Simulation summary

[transition-state theory on r2SCAN+rVV10] SiOCH model surface of methylated a-SiO2 (2.8 Si-CH3/nm², 1.4 OH/nm²), reaction O-H* + Ru(EtCp)2 → O-Ru(EtCp)* + EtCpH (Ru(EtCp)2 = bis(ethylcyclopentadienyl)ruthenium) at a full inhibitor layer of tris(dimethylamino)(methyl)silane (bound by SiMe(NMe2)3 + H* → SiC5H15N2* + C2H7N; 0.7 per nm²), 1.45 nm² periodic slab, gas held at 10 Pa (remark: not checked against measurements; one patch of a glass that a learned potential made; the slab may have a lower form; with estimated vibrations): base-10 logarithm of the product desorption rate constant in s⁻¹ at 250 °C = 5.8, log10 of the reactive sticking probability at 250 °C = -23.7